{"compound": "Rb2Sc4O7", "space_group": "P-31m, No. 162", "method": "r2SCAN", "nearest neighbours (Sc–O) [Å]": 1.96, "nearest neighbours (Rb–O) [Å]": 3.03}
{"compound": "SrHgO2", "space_group": "R-3m, No. 166", "method": "r2SCAN", "formation energy [eV per atom]": -1.85}
{"compound": "CuMgZnF6", "space_group": "P42nm", "method": "r²SCAN+U", "magnetic moment [μB per atom]": 0.00}
{"compound": "BaCuOsO6", "space_group": "C2", "method": "r2SCAN", "energy above hull [meV/atom]": 52, "cohesive energy [eV/atom]": 4.92, "density [g/cm³]": 6.05, "formation energy with spin-orbit coupling [eV/atom]": -1.467}